Computed values

Ga2AlAs3 (No. 156) | PBE+D3(BJ) | volume 23.1 Å³ per atom
Cd2SSe (No. 8) | GGA-PBEsol | crystal density 5.264 g cm⁻³ | mean nearest-neighbour (NN) spacing 2.556 Å | a 15.56 Å | unit-cell edge length b 4.218 Å | lattice parameter c 10.04 Å | lattice parameter β (conventional cell) 105.3 degrees
Ge2SnSiO8 (No. 1), (001) in-plane biaxial strain of -0.75% | HSE06@PBE | calculated minimum direct energy gap 5.225 eV
Ba3Mg2HgB3O9F3 (R3) | HSE06@PBE | calculated minimum direct energy gap 4.462 eV
Mo2IrCo (No. 156) | PET-OMat-S (machine-learned potential) | volume 14.3 Å³ per atom
PtTe2 (P-3m1), +3% uniaxial strain along [0001] | r2SCAN+D3(BJ) | a 4.024 Å | lattice parameter c 5.401 Å | crystal density 9.870 g cm⁻³ | mean nearest-neighbour (NN) spacing 2.698 Å | shortest Pt nearest-neighbour distance 2.698 Å | longest Pt–neighbour distance in the first coordination sphere 2.698 Å; vs lab value: unstrained PtTe2 (Cd(OH)2 type, P-3m1): a = 4.026, c = 5.221 Å (293 K, X-ray powder diffraction); unstrained PtTe2 (CdI2 type, P-3m1): density 9.8 g/cm³ (single crystal, slightly Pt-deficient, trace S, hydrostatic weighing)
SnReS3Se (No. 156), +2.4% uniaxial deformation along [0001] | PBE+D3(BJ) | average lateral strain -0.187 %
AlB3P4 (No. 44) | HSE06@PBE | calculated minimum direct energy gap 1.531 eV
Ca6MgTl (No. 166), (0001) in-plane biaxial strain of -1.5% | r²SCAN | density of electronic states g(E) within roughly 0.2 eV on either side of the Fermi level 0.691 states/eV per atom | strain-induced change in total energy 3.192 meV per atom | average in-plane normal stress (+ tensile, − compressive) -0.909 GPa
HfAlC2 (No. 166) | GGA-PBE | a 3.231 Å | lattice parameter c 15.04 Å | crystal density 8.412 g cm⁻³ | mean nearest-neighbour (NN) spacing 2.233 Å | shortest Al nearest-neighbour distance 2.219 Å | longest Al–neighbour distance in the first coordination sphere 2.219 Å
TiGeO4 (No. 65) | HSE | calculated band gap Eg 2.84 eV
La2CoSnO6 (Fm-3m), at 10 GPa | LDA | net magnetic moment μ 0.00 μ_B/atom